- Zr<sub>2</sub>Al<sub>2</sub>O<sub>7</sub> with an amorphous structure, reaction Al-O + H2 → Al-H + H-O of one molecule with one Al-O bond, one representative site: d(Al–O) = 1.83 Å, attacked Al neighbors 5 O, leaving O neighbors 2 Al + 1 Zr, ∠Al–O–X = 105°, 152° from this bond: r²SCAN+rVV10 (remark: this method missed its lab check on reaction energies; a learned potential made the glass; other bonds change too; the search is unsure in glasses with a metal) reaction energy ΔE referenced to the isolated molecule and the bare glass, negative if favorable 1.50 eV